Ag3 Li1(100) surface [I4/mmm, no. 139], 5.9 Å film | PBE+D4 (remark: doubtful: it includes the strain energy of another functional's geometry) | E$_{surf}$: 1.19 J m⁻²
ordered CdTe$_{0.375}$Se$_{0.625}$ [Cm, no. 8] | PET-MAD-S 1.6+D3(BJ) (machine-learned potential) | formation energy: -0.65 eV per atom
ordered Sr$_{0.5}$Ca$_{0.5}$Mg$_{2}$(10$\bar{1}$0) surface [P6$_{3}$mc, no. 186], 16.5 Å film | DFT (r2SCAN) | DOS near E$_{F}$ (about ±0.2 eV): 0.729 states/eV per atom
O5 Sb1 Ta1 [C2/m, no. 12], neutral O vacancy (next to 1 Sb and 2 Ta), 28-atom cell | DFT (PBE) | average outward breathing displacement of the defect's nearest neighbours: 0.061 angstrom | maximum change in position of a host atom: 0.630 angstrom